Calculated properties

ordered Ga0.6Al0.4Sb (Imm2, orthorhombic) | PBEsol | hole eff. mass (directional harmonic avg.): 0.081 mₑ